Computed values

With r²SCAN ΔSCF on r²SCAN+rVV10 geometries, we obtain for a Cl atom (bonded to W, and to 3 Mo of the surface; one of 2 alike) of intact adsorbed WOCl4 on bare Mo(110) surface (adsorption density 0.89 nm⁻²) (remark: its lab check passed, but had no case like this; partly dissociated, with a bond stretched by over 18%; at best metastable, as a reacted form is lower) a Cl 2p3/2 binding energy (referenced to the Fermi level, calibrated to one measured line) of 199.47 eV. Calculations on a surface Zr atom (bonded to 6 O, and to Cl of the adsorbate; 1.1 Å below the adsorbate-free surface's top heavy atom; one of 2 alike) beside intact adsorbed TaCl5 on bare monoclinic ZrO2(-111) (coverage 0.75 per nm²) with HSE06 ΔSCF on r²SCAN+rVV10 geometries (remark: its lab check passed, but had no case like this; its calibration, in a metal, may not carry over; less sure for a transition metal in a compound) yield a BE(Zr 3d5/2) relative to E_vac of the surface prior to adsorption (single-line experimental calibration) of 186.86 eV. With HSE, we obtain for an iridium atom occupying a titanium lattice site in antiferrodistortive O3SrTi (net magnetization 1 μB (q = 0), 0 μB (q = -1)) (remark: the carrier changes its orbital on the way; depends on the cell's size; may include a distortion of the host itself; from an extrapolated curve; such barriers missed their lab check, and real ones can be far lower) a classical activation energy for hole capture at charge -1, from the CC diagram of 0.38 eV. With HSE06 on r²SCAN geometries, we obtain for an In atom (bonded to 5 O; to 6 O without the defect; 2.57 Å from the defect) at an O vacancy holding one H (charge -1; as H on metal; the missing O was bonded to 2 In and 2 Zn; nearest metals Zn at 1.8 Å, Zn at 2.0 Å, In at 2.1 Å, In at 2.6 Å and Zn at 3.8 Å) in amorphous InGaZnO4 (remark: such values missed their lab check, which had only other elements; a learned potential made the glass; it may ionize in a larger cell; metals trap two of the electrons, and in HSE06 such forms are almost never as stable as charge +1) a C_Q(¹¹⁵In) of 298 MHz. With r²SCAN+rVV10, we obtain for HNMe2 adsorbed on amorphous Si3N4 with 4.3 F and 4.3 NH per nm² (molecularly adsorbed at 0.86 per nm²) (remark: one small patch, and a learned potential made the glass; the surface is metastable, as it has a lower form) a d_min(N_ads-Si_surf) of 2.05 Å, a shortest H···acceptor distance in an N-H···N hydrogen bond from the adsorbate of 2.04 Å, a maximum change in C–N bond length upon adsorption of 0.025 Å, a maximum change in C–H bond length upon adsorption of -0.014 Å and a maximum change in N–H bond length upon adsorption of 0.013 Å. Calculations on the gas-phase dissociation La(OH)(OiPr)2⁺ → La(OiPr)2⁺ + OH with ωB97M-V//ωB97X-D3(BJ) (remark: not checked against measurements) yield a dissociation energy at 0 K of 1.69 eV. With PBEsol (partly with r²SCAN force constants) + T-matrix and Boltzmann transport, we obtain for a boron atom occupying an arsenic lattice site in zinc-blende AlAs in F-43m, No. 216 (charge state 0, 2 unpaired spins) (remark: the same calculation in r2SCAN missed its lab check; leaves out scattering by the defect's spin or reorientation; rough, as its electronic state depends on the k-points; sensitive to a small gap between the defect's levels) a phonon thermal conductivity at 300 K and a defect density of 1 × 10¹⁷ cm⁻³ of 70.3 W m⁻¹ K⁻¹, a k_L (300 K, defect conc. 1e18 cm⁻³) of 68.3 W m⁻¹ K⁻¹, a lattice thermal conductivity (LTC) with 1 × 10^19 defects/cm^3 at T = 300 K of 54.9 W m⁻¹ K⁻¹, a phononic thermal conductivity at 300 K with 1 × 10²⁰ defects per cubic centimeter of 25.5 W m⁻¹ K⁻¹ and a κ_lat(300 K) at a defect concentration of 1×10²¹ cm⁻³ of 8.47 W m⁻¹ K⁻¹. Calculations on an O atom (bonded to 2 In, 1 Ga and 1 Zn at 1.88 to 2.24 Å) in amorphous oxide with a metal composition of In:Ga:Zn = 3:2:1 (melt-quench model no. 3, without defects) with r²SCAN with semicore states (remark: such values missed their lab check; a learned potential made the glass) yield a ¹⁷O quadrupole coupling constant (C_Q) of -2.62 MHz. Calculations on a Zn atom (bonded to 4 O; 3.07 Å from the defect) at an O vacancy (charge +2; the missing O was bonded to 1 In, 2 Ga and 1 Zn; nearest metals In at 2.1 Å, Zn at 2.3 Å, Ga at 2.4 Å, Ga at 2.4 Å and In at 2.8 Å) in amorphous oxide with a metal composition of In:Ga:Zn = 1:3:2 with r²SCAN (remark: not checked against measurements; a learned potential made the glass; without the cell's charged background, about 0.2 eV higher per unit of positive charge; with the core hole its sign may differ) yield an initial-state contribution to the Zn 1s binding energy shift from the average over Zn atoms in the defect-free film of 0.19 eV and an initial-state chemical shift of the Zn 1s XPS binding energy from the same atom's defect-free value of 0.01 eV. Calculations on Y in solid solution in IrSi in Pnma, No. 62 (chemical-potential range limited by precipitation of the pure elements or by vacancies forming spontaneously, without other compounds as competing phases) with optB86b-vdW on r²SCAN geometries (remark: the same calculation in r2SCAN missed its lab check; this route is in doubt) yield an Ir-rich equilibrium activation enthalpy of diffusion via V_Ir, with its most stable site as the zero of energy of 3.95 eV and an equilibrium activation energy for diffusion by the Ir vacancy mechanism, relative to its most stable site (Si-rich limit) of 2.06 eV. Calculations on adsorbed Al(CH2CHCH2)(C2H5) on Al-terminated Ni2Al3(10-11) with rev-vdW-DF2 yield a q_Bader(ads) of -1.71 e, an adsorption-induced work function change at a coverage of one adsorbate per 1.21 nm² of 0.01 eV and an upper end of the adsorbate's harmonic vibrational spectrum of 2971 cm-1. With BEEF-vdW on rev-vdW-DF2 geometries, we obtain for an ordered monolayer of the amine C6H7N (R-NH2 → RNH2*, R = phenyl) on clean rhodium (111) surface (4.6 molecules/nm², 2 per cell) (remark: not checked against measurements; not every molecule is bonded to the surface) a SAM formation energy per molecule vs the unfunctionalized surface and gas-phase precursor (negative if exothermic) of -0.66 eV. Calculations on the gas-phase dissociative ionization e⁻ + Sn(Me-amd)2 → Sn(Me-amd) + Me-amd⁺ (rearranged) + 2 e⁻ (Me-amd: N,N'-dimethylacetamidinato) with B2GP-PLYP-D3(BJ)//ωB97X-D3(BJ) (remark: not checked against measurements) yield a thermodynamic threshold (T = 0 K) of 11.35 eV. With LAK on r²SCAN geometries, we obtain for a Zn atom (bonded to 4 O at 1.95 to 2.05 Å) in amorphous In-Zn oxide (In:Zn = 2:1) (defect-free, quenched sample 5) (remark: such values missed their lab check; a learned potential made the glass) a ⁶⁷Zn NMR quadrupolar coupling parameter C_Q of 13.1 MHz. With DD-r²SCAN, we obtain for C on O's site next to interstitial Li in α-quartz SiO2 in P3221 (net spin 1 μB at charge +2 and 2 μB at charge +1, in a metastable form at charge +1) (remark: one charge is never the lowest (negative U); the pair isn't bound at some charges; one vibration describes it poorly; such values missed their lab check) a Huang–Rhys factor in charge state +2, starting from the geometry of charge state +1 of 57, a ħΩ (charge +2, +2/+1 configuration coordinate) of 33 meV, a Huang–Rhys factor in charge state +1, starting from the geometry of charge state +2 of 170, a ħΩ (charge +1, +2/+1 configuration coordinate) of 20 meV and a 0 K emission peak width (FWHM) for capture of a VBM hole by the +1 charge state of 0.50 eV. Calculations on a tantalum atom occupying a zinc lattice site in MgSe8Zn7 in F-43m, No. 216 (alloy with ordered site occupancy, 4b crystallographic site with 4 adjacent selenium atoms, 2.47 Å away on average) with r²SCAN (remark: the spin is unsure) yield a no. of unpaired electrons for defect charge +3 of 0.0, a no. of unpaired electrons for defect charge +2 of 1, a no. of unpaired electrons for defect charge +1 of 2, a local magnetic moment on the Ta atom in charge state +2, within its PAW sphere of 0.69 μ_B and a local magnetic moment on the Ta atom in charge state +1, within its PAW sphere of 1.31 μ_B.